Computed values

LaGa2Al4 (Cmmm), (100) face, 6.3 Å slab / DFT (PBEsol) / surface energy: 0.99 J m-2
Cr3Pt5 (Cmmm) / DFT-LDA / magnetic moment: 1.02 μB/atom
Zr6PdSn2 (P31m), neutral Sn interstitial, 27-atom cell / HISS / mean density of states in a window of roughly ±0.4 eV centred on E_F: 0.549 states/eV per atom
RhCoCuAl3 (Amm2), (010) face, 8.3 Å slab / MS-B86bl / mean density of states in a window of roughly ±0.2 eV centred on E_F: 0.394 states/eV per atom
VH4O2ICl (Cm) / HSE06 hybrid DFT (remark: not the ground state) / largest on-site spin moment: 2.232 μ_B
Au2Ag3 (R-3m), (0001) face, 11.8 Å slab / SCAN+rVV10 / mean density of states in a window of roughly ±0.2 eV centred on E_F: 0.276 states/eV per atom
τ-MnAl (P4/mmm), Ag substituting for Mn, 1 in 16 / r2SCAN+rVV10 / substitution energy E_sub: 1.05 eV
La2Pd6Sn (P-3m1), (10-11) face, 7.7 Å slab / optB86b-vdW / WF: 3.12 eV
Sb2SeTe2 (P-1), Cl substituting for Se (6-fold site), 1 in 6 / DFT-LDA / substitution energy E_sub: -0.47 eV
Ag2Bi2O2SSe (P4mm), point defect P_Se, 1/4 substitution / rVV10 (remark: doubtful) / net spin magnetization integrated over the cell: 0.333 μ_B / largest on-site spin moment: 0.119 μ_B
Ti3CrAl2C2 (P3m1), point defect V_Ti^0 (site 1 of 3), supercell of 32 atoms / mBEEF / mean density of states in a window of roughly ±0.4 eV centred on E_F: 0.431 states/eV per atom / degree of spin polarisation around E_F: 11.36 % / largest on-site spin moment: 1.956 μ_B
Sr5Ir3O12 (P-62m) / DFT-LDA / mean density of states in a window of roughly ±0.4 eV centred on E_F: 0.538 states/eV per atom
In3Ga2P5 (Imm2), (100) face, 8.0 Å slab / HSE06 hybrid DFT / EA: 3.80 eV
MgIrGe (P4/nmm), point defect Mn_Ir, 1/8 substitution / optPBE-vdW / mean density of states in a window of roughly ±0.4 eV centred on E_F: 0.387 states/eV per atom / degree of spin polarisation around E_F: -0.23 % / net spin magnetization integrated over the cell: 2.315 μ_B / largest on-site spin moment: 2.557 μ_B
Mg3Zn2 (Immm), (100) face, 6.6 Å slab / HSE06 hybrid DFT (remark: doubtful) / mean density of states in a window of roughly ±0.2 eV centred on E_F: 0.378 states/eV per atom
Y3C (Immm), (010) face, 7.4 Å slab / HSE12s (remark: doubtful: it includes the strain energy of another functional's geometry) / surface energy: 0.83 J m-2
Nb2WSiGe (Pmc21) / revTPSS / mean density of states in a window of roughly ±0.4 eV centred on E_F: 0.603 states/eV per atom
GaAlNAs (Pmn21), (100) face, 6.9 Å slab / HISS / computed direct band gap: 2.613 eV
Ta3WC4 (C2/m) / r2SCAN+SOC / computed band-gap energy: 0.00 eV
BaMgSnAs2 (Cmc21) / HSE06 hybrid DFT (remark: doubtful: it includes the strain energy of another functional's geometry) / enthalpy of formation: -0.75 eV per atom
Cu2STe (I-42d) / HSE06 hybrid DFT / mean density of states in a window of roughly ±0.4 eV centred on E_F: 0.532 states/eV per atom
Y6AlSb2 (P-62m), (10-10) face, 14.1 Å slab / PET-OMAD-S (machine-learned potential) / surface energy: 0.85 J m-2
NiZnAs (P4/nmm), point defect Zn_Ni^0, supercell of 24 atoms / rev-vdW-DF2 / mean density of states in a window of roughly ±0.4 eV centred on E_F: 0.370 states/eV per atom
Sc5RhPd4 (P4/mmm), point defect V_Pd^0 (8-fold site), supercell of 40 atoms / r2SCAN meta-GGA / mean density of states in a window of roughly ±0.4 eV centred on E_F: 0.652 states/eV per atom